Calculated properties

| Formula | Case | Theory | Remark | Maximum total electron-impact ionization cross section [Å²] |
|---|---|---|---|---|
| gaseous Al(dmae) | name: (2-dimethylaminoethoxo)aluminium | binary-encounter-Bethe (BEB) theory on Hartree-Fock orbitals with an ωB97M-V threshold | this method missed its lab check | 16.8 |